Calculated properties

Pt2Cd3 (P-3m1) was studied in PET-OMat-S (machine-learned potential), where its volume equals 20.5 Å^3/atom.

Within DFT-r2SCAN, LiCuGa2Se4 (I-42m) (+1% uniaxial strain parallel to [100]) is found to have a volume of 22.4 Å^3/atom.